First-principles data

formula, space group, case, theory, result
TaCo₂, No. 227, -, LDA, density of states within about 0.2 eV of the Fermi level 1.461 states/eV per atom; spin polarisation near the Fermi level -10.14 %; largest spin moment on one atom 0.222 μB
FeCoB2, P21/m, -1.6% biaxial strain in the (001) plane, PBE, "density of states within about 0.2 eV of the Fermi level 0.645 states/eV per atom; spin polarisation near the Fermi level -64.23 %; largest spin moment on one atom 1.106 μB; energy relative to the unstrained cell 5.665 meV/atom; mean in-plane stress, positive in tension -7.366 GPa"
ordered GeSTe₀.₅Se₀.₅, -, sheet, r2SCAN, density of states within about 0.2 eV of the Fermi level 0.279 states/eV per atom
ordered Mg₀.₂₅Hg₀.₂₅Zn₀.₅O, No. 156, -, r2SCAN0, calculated band gap 1.83 eV